OsSe2 [Pnnm] by GW (G0W0 from PBE) -> theoretical band gap 0.3 eV
In2Ga3P2As3 [Imm2, no. 44], under an applied pressure of 1 GPa by r2SCAN -> harmonic average of the effective mass of holes over crystal directions 0.144 mₑ
CdBiS2Cl, free-standing 2D crystal by WC -> CBM depth below vacuum 4.6 eV
Mn2OTe [P-6m2, no. 187] by PBEsol (remark: doubtful: it includes the strain energy of another functional's geometry) -> enthalpy of formation -0.2 eV per atom
MnVBi2Br2 [Pm, no. 6] by LDA (remark: not the ground state) -> V/N 24 A^3/atom
GaNbC2 [R3m, no. 160] by PBE -> V/N 14 A^3/atom
TiVO4 [Cmmm, no. 65] by SevenNet-0 (machine-learned potential) -> total-energy difference E − E_Pmn21 0.55 meV per atom
CaMgOS [R3m, no. 160], under an applied pressure of 7.5 GPa by GW (G0W0 from PBEsol) -> theoretical lowest direct bandgap 3.964 eV
β-indium monoselenide by PBE+D3(BJ) -> V/N 30 A^3/atom
tungsten disulphide, free-standing 2D crystal, +1.5% in-plane biaxial strain by HSE06 (remark: doubtful: the step to a band edge, which was taken from another method's bands, may not hold here) -> CBM depth below vacuum 4.0 eV
ordered Zr0.25Ti0.75Si2 [C222, no. 21], (001) biaxial strain, ε = +1% by PET-OMAD-S (machine-learned potential) -> strain energy E_s 2.981 meV per atom, mean in-plane normal stress in the tension-positive convention 3.229 GPa
LiIn3 [Pm-3m, no. 221] by PBEsol+D3(BJ) -> lowest zone-center optical phonon frequency (negative if imaginary) 70.81 cm-1
zirconium(IV) chloride [P2/c, no. 13], uniaxial [100] strain of -1% by r2SCAN+rVV10 (remark: doubtful) -> harmonic average of the effective mass of holes over crystal directions 1.853 mₑ
niobium tetratelluride [P4/mcc, no. 124] by PET-OMAD-S (machine-learned potential) -> bulk elastic modulus 36 GPa
Co6B2Sn5 [P-62m, no. 189] by PBE -> unit-cell parameter a 6.384 Å, lattice parameter c 5.267 Å
PbSnS2 [R-3m, no. 166] by vdW-DF-cx -> total-energy difference E − E_C2/m -0.40 meV per atom
MnFe2Pd3 [P4/mmm, no. 123], +1.5% shear, axes [001] and [100] by PBE -> magnetic moment per atom 1.8 μB/atom
WNiAl3 [I4mm, no. 107], at the lattice parameters of WRuAl3 by PBE -> average distance from each atom to its closest neighbor 2.610 Å, mean distance between the nickel site and the 14 closest atoms 2.804 Å
HfNb2TiC4 [C2/m, no. 12], (100) biaxial strain, ε = -1.5% by r2SCAN -> V/N 11 A^3/atom
PdNi3Ge2Si2 [Pm] by PET-OMat-S (machine-learned potential) (remark: without LO-TO splitting) -> highest-frequency Γ mode without LO–TO splitting 377 cm-1
ordered GeSe0.5Te0.5 [Cm, no. 8], (010) plane strained biaxially by +2%, remaining dimensions unchanged by r2SCAN -> average distance from each atom to its closest neighbor 2.680 Å, minimum first-shell coordination distance d_min of Se 2.630 Å, longest Se–X distance (X = first-shell neighbor) 3.353 Å
zincblende lithium fluoride by SevenNet-0 (machine-learned potential) -> ΔE relative to the B1 phase 16.72 meV per atom
ZrPI, free-standing 2D crystal, +1% in-plane biaxial strain by PBEsol -> harmonic average of the effective mass of holes over crystal directions 0.341 mₑ, strain energy E_s 1.695 meV per atom, mean in-plane 2D stress (positive = tensile) 0.654 N/m
α-LiSiNO, uniaxial [010] strain of -2.4% by PBE+D3 -> harmonic average of the effective mass of holes over crystal directions 2.238 mₑ
MoRe [Cmm2] by PET-OMAD-S (machine-learned potential) -> enthalpy of formation 0.1 eV per atom
BaPO3 [P21/c, no. 14] by MACE-MPA-0 (machine-learned potential) -> modulus of rigidity (Hill average) 15.72 GPa, Hill-averaged Young's modulus 41.32 GPa, Poisson's ratio ν_H in the Hill approximation 0.314, longitudinal wave speed c_L in a polycrystal 3.839 km s⁻¹, aggregate shear-wave velocity V_S 1.999 km s⁻¹, elastic-constant Debye temperature T_D 252.9 K
FeNbS4 [P-6m2, no. 187] by PBE+D3(BJ) -> magnetic moment per atom 0.2 μB/atom
niningerite (magnesium sulphide), (111) biaxial strain, ε = +1.5% by PBEsol -> m_e* 0.34 mₑ
LiMoN2 [R-3m, no. 166] by r2SCAN -> theoretical band gap 0.0 eV
Ca2ZrPbO6 [P4/mmm, no. 123] by PBEsol -> lowest zone-center optical phonon frequency (negative if imaginary) -178.7 cm-1
WNbCo6 [P4/mmm, no. 123], (001) biaxial strain, ε = +1.2% by r2SCAN -> D(E) averaged from about 0.2 eV below to about 0.2 eV above E_F 0.886 states/eV per atom, strain energy E_s 4.344 meV per atom, mean in-plane normal stress in the tension-positive convention 5.137 GPa
Tl3VSe4 [I-43m, no. 217], (001) biaxial strain, ε = -1.5% by LDA -> V/N 27 A^3/atom